At the LAK on r2SCAN geometries level, an O atom (neighbours Zn at 1.92 Å (which has 4 O), Zn at 2.08 Å (5 O), Zn at 2.14 Å (5 O), In at 2.19 Å (6 O); 2.4 Å from the defect) at interstitial H (charge 0; as H on metal; nearest metals Zn at 1.8 Å, Zn at 1.8 Å, Zn at 1.8 Å, In at 2.9 Å and Zn at 3.3 Å) in amorphous phase of In-Ga-Zn-O with 5:1:6 cation stoichiometry (remark: a learned potential made the glass; the structure isn't a minimum in HSE06; this form is never the stable one in HSE06) shows a s-channel spin population in the atom's projector augmented-wave sphere of 0.003 electrons and a p component of the local spin magnetization in the PAW sphere of 0.111 electrons.
According to DFT (r2SCAN), an In atom (neighbours O at 2.10, 2.12, 2.13, 2.20, 2.21 and 2.60 Å; nearest metal Ga at 2.92 Å; 4.95 Å from the defect) at an O vacancy (charge +1; the missing O was bonded to 1 In, 1 Ga and 1 Zn; nearest metals Ga at 1.9 Å, Zn at 2.1 Å, Zn at 2.6 Å, In at 3.0 Å and Ga at 3.7 Å) in amorphous phase of In-Ga-Zn-O with 2:1:2 cation stoichiometry (remark: a learned potential made the glass; this form is never the stable one in HSE06) has a s-channel spin population in the atom's projector augmented-wave sphere of 0.004 electrons, a p component of the local spin magnetization in the PAW sphere of 0.005 electrons and a d-orbital spin population in the atom's PAW sphere of 0.002 electrons.
According to DFT (r2SCAN), a Ga atom (neighbours O at 1.82, 1.83, 1.84 and 2.10 Å; nearest metal Ga at 2.83 Å; 2.32 Å from the defect) at an O vacancy (charge +1; the missing O was bonded to 3 Ga; nearest metals Ga at 1.9 Å, Ga at 2.3 Å, Zn at 2.8 Å, Ga at 3.0 Å and Zn at 3.4 Å) in amorphous Ga-Zn oxide (Ga:Zn = 1:1) (remark: a learned potential made the glass; this form is never the stable one in HSE06) has a s-channel spin population in the atom's projector augmented-wave sphere of 0.003 electrons, a p component of the local spin magnetization in the PAW sphere of 0.004 electrons and a d-orbital spin population in the atom's PAW sphere of 0.002 electrons.
At the LAK on r2SCAN geometries level, a Ga atom (neighbours O at 1.81, 1.84, 1.85 and 1.88 Å; nearest metal Ga at 3.04 Å; 4.34 Å from the defect) at an O vacancy (charge +1; the missing O was bonded to 2 Ga and 1 Zn; nearest metals Ga at 1.7 Å, Ga at 1.8 Å, Zn at 3.3 Å, Ga at 3.9 Å and In at 3.9 Å) in a-InGaZnO4 at a low density of 5.24 g/cm³ (remark: a learned potential made the glass; this form is never the stable one in HSE06) shows a s-channel spin population in the atom's projector augmented-wave sphere of 0.004 electrons, a p component of the local spin magnetization in the PAW sphere of 0.004 electrons and a d-orbital spin population in the atom's PAW sphere of 0.001 electrons.